Computed values

Crystal, Space group, Theory, Remark, Result
TiNb2, P63/mmc, HISS, -, density of states within about 0.4 eV of the Fermi level 0.806 states/eV per atom; highest zone-centre vibration of the computed cell 340.3 cm⁻¹
Hg7Se4Te3, R3m, SCAN+rVV10, doubtful, density of states within about 0.4 eV of the Fermi level 0.439 states/eV per atom